| compound | symmetry | case | theory | remark | result |
|---|---|---|---|---|---|
| CdI2-type zirconium ditelluride | - | Rh_Zr, 1-in-9 replacement | rev-vdW-DF2 | - | DOS within ~0.4 eV of E_F 0.344 states/eV per atom |
| La₂Ir₄RhGe₃ | No. 115 | Ir_Ge⁰ (4-fold site), 30-atom supercell | hybrid DFT (HSE06) | - | DOS within ~0.4 eV of E_F 0.441 states/eV per atom |
| Co₃Si | No. 225 | Si_Co⁰ (next to 8 Co), 32-atom supercell | DFT (PBEsol) | - | DOS within ~0.4 eV of E_F 1.187 states/eV per atom; spin polarisation near the Fermi level -61.25 %; total spin moment per cell 25.94 μB; max. atomic spin moment m_s 1.398 μB |
| Hf3VS4Se4 | Pm | P substituting for Se (site 3 of 4), 12.5% P | BEEF-vdW | - | DOS within ~0.4 eV of E_F 0.270 states/eV per atom; spin polarisation near the Fermi level 56.79 %; total spin moment per cell 1.04 μB; max. atomic spin moment m_s 0.744 μB |
| W₆Si₃C₂N | No. 3 | - | rev-vdW-DF2 | - | DOS within ~0.4 eV of E_F 0.478 states/eV per atom |
| P₂Te₃ | No. 12 | - | r²SCAN+D3(BJ) | - | DOS within ~0.4 eV of E_F 0.174 states/eV per atom; G_H 23.96 GPa; isotropic Young's modulus in the Voigt–Reuss–Hill (VRH) scheme 58.93 GPa; Poisson's ratio (Voigt–Reuss–Hill average) 0.230 |
| Zr₄NiCu | No. 97 | Vac_Ni⁰, 24-atom supercell | hybrid DFT (HSE06) | - | DOS within ~0.4 eV of E_F 0.885 states/eV per atom |
| BaMg₂AgZn | No. 107 | Cd_Ag, 1-in-9 replacement | DFT (r2SCAN) | - | DOS within ~0.4 eV of E_F 0.639 states/eV per atom |
| Ti2MoBi | P4/mmm | neutral Ti-on-Mo antisite, 32-atom cell | hybrid DFT (HSE06) | - | DOS within ~0.4 eV of E_F 0.546 states/eV per atom |
| Fe₈MnSi₁₅ | No. 107 | - | TPSS | - | DOS within ~0.4 eV of E_F 0.351 states/eV per atom; spin polarisation near the Fermi level 14.11 %; max. atomic spin moment m_s 3.245 μB |
| Nb₆MoRu | No. 139 | Ir_Ru, 1-in-4 replacement | DFT (r2SCAN) | - | DOS within ~0.4 eV of E_F 0.673 states/eV per atom |
| WRuNi₂ | No. 119 | Fe_Ru, 1-in-8 replacement | DFT (PBEsol) | - | DOS within ~0.4 eV of E_F 1.009 states/eV per atom; spin polarisation near the Fermi level -2.18 %; total spin moment per cell 0.509 μB; max. atomic spin moment m_s 0.649 μB |
| Ni₂Cu₄Al₉ | No. 164 | Niᵢ⁰, 45-atom supercell | DFT-LDA | - | DOS within ~0.4 eV of E_F 0.237 states/eV per atom |
| Ba8Mg | I4/mmm | neutral Ba vacancy (next to 12 Ba and 2 Mg), 27-atom cell | DFT (r2SCAN) | - | DOS within ~0.4 eV of E_F 1.432 states/eV per atom |
| ordered IrRhZnAl₀.₅In₀.₅ | No. 111 | - | DFT (r2SCAN) | doubtful | DOS within ~0.4 eV of E_F 0.301 states/eV per atom |
| CaCu2P2 | I4/mmm | - | DFT-LDA | - | DOS within ~0.4 eV of E_F 0.302 states/eV per atom |
| Mn₂FeGaC | No. 10 | B_C, 1-in-6 replacement | DFT (r2SCAN) | - | DOS within ~0.4 eV of E_F 0.440 states/eV per atom; spin polarisation near the Fermi level -23.13 %; total spin moment per cell 50.85 μB; max. atomic spin moment m_s 3.157 μB |
| Au5AgSb | P4/mmm | neutral Sb vacancy, 28-atom cell | TM | - | DOS within ~0.4 eV of E_F 0.370 states/eV per atom |
| La₂NiAg | No. 11 | Laᵢ⁰, 32-atom supercell | r²SCAN+SOC | - | DOS within ~0.4 eV of E_F 0.837 states/eV per atom |
| Ti₄GaC₃ MAX phase | - | N_C (site 2 of 2), with 5.56% nitrogen | DFT (r2SCAN) | - | DOS within ~0.4 eV of E_F 0.255 states/eV per atom |
| WPt6Ni | P4/mmm | neutral Ni vacancy, 32-atom cell | HISS | - | DOS within ~0.4 eV of E_F 0.379 states/eV per atom; spin polarisation near the Fermi level -22.78 %; max. atomic spin moment m_s 0.996 μB |
| MgLaNi₂As₂ | No. 12 | Pb_Mg, 1-in-4 replacement | hybrid DFT (HSE06) | - | DOS within ~0.4 eV of E_F 0.382 states/eV per atom |
| KMo₆S₈ | No. 148 | - | r²SCAN+D3(BJ)-ATM+SOC | - | DOS within ~0.4 eV of E_F 0.554 states/eV per atom |
| Sr₂Rh₄AgSn₃ | No. 115 | Sn_Rh⁰ (site 1 of 3), 30-atom supercell | DFT (PBEsol) | - | DOS within ~0.4 eV of E_F 0.542 states/eV per atom |
| Y₄As₃Te | No. 194 | Vac_As⁰ (site 2 of 2), 48-atom supercell | rev-vdW-DF2 | - | DOS within ~0.4 eV of E_F 0.310 states/eV per atom |
| Ca₂Rh₃Al | No. 166 | Rh_Al⁰, 24-atom supercell | DFT (PBEsol) | - | DOS within ~0.4 eV of E_F 0.715 states/eV per atom |
| Y₆In₂C | No. 225 | N_C, 1-in-4 replacement | DFT (PBEsol) | - | DOS within ~0.4 eV of E_F 0.681 states/eV per atom |
| YZn2Al2 | I4/mmm | - | hybrid DFT (HSE06) | - | DOS within ~0.4 eV of E_F 0.228 states/eV per atom |
| MgPt5P | P4/mmm | Ag substituting for Mg, 1 in 4 | hybrid DFT (HSE06) | - | DOS within ~0.4 eV of E_F 0.359 states/eV per atom |
| Fe3Ni | I4/mmm | Co substituting for Ni, 1 in 9 | DFT (r2SCAN) | doubtful: two programs disagree under PBEsol | DOS within ~0.4 eV of E_F 0.623 states/eV per atom; spin polarisation near the Fermi level -57.31 % |
| PdAgF₄ | No. 14 | - | HLE17 | doubtful: a missing or small moment may come from starting with too little spin, or none | DOS within ~0.4 eV of E_F 0.362 states/eV per atom |
| TaRe₃S₄Te₄ | No. 160 | Sb_S (next to 3 Re), 1-in-16 replacement | mBEEF | - | DOS within ~0.4 eV of E_F 0.381 states/eV per atom |